DFT (PBEsol) gives SrZrSO6 [No. 149] a formation energy of -2.26 eV/atom.
rMS-RPBEl gives TaVSi4 [No. 8] (remark: doubtful: it includes the strain energy of another functional's geometry) a formation energy of -0.04 eV/atom.
DFT (PBEsol) gives LiNbSeO6 [R3] (remark: doubtful: two programs disagree under PBEsol) a formation energy of -1.68 eV/atom.
r2SCAN meta-GGA predicts that CdSn2Se2Te [No. 156] has a formation energy of -0.41 eV/atom.
r2SCAN meta-GGA gives Hf2CrN3 [Immm] a formation energy of -1.50 eV/atom.
r2SCAN meta-GGA gives LaMnAsO6 [No. 149] a formation energy of -2.38 eV/atom.
vdW-DF2 predicts that Sc3GaN [No. 221] has a formation energy of -1.12 eV/atom.
PET-OMat-S+D3(BJ) (machine-learned potential) predicts that YGaTe3 [No. 36] has a formation energy of -0.81 eV/atom.